1. LuYO3 [P2/m]: SevenNet-l3i5 (machine-learned potential) elastic Debye temperature 321.2 K
2. AlB5P5As [Pm]: PET-OMat-S (machine-learned potential) elastic Debye temperature 758.5 K
3. CdHgZn2S4 [I-42m]: PBEsol elastic Debye temperature 250.8 K
4. Ca2CdNi2 [Immm]: PBEsol elastic Debye temperature 290.2 K
5. NbCu3 [P4/mmm]: PBEsol elastic Debye temperature 367.8 K
6. Mg2Cd4ZnS7 [R3m]: PBEsol elastic Debye temperature 254.6 K
7. InGa2N2As [P3m1]: HSE06 elastic Debye temperature 378.3 K
8. CaSnTe2 [R-3m]: PBEsol elastic Debye temperature 223.0 K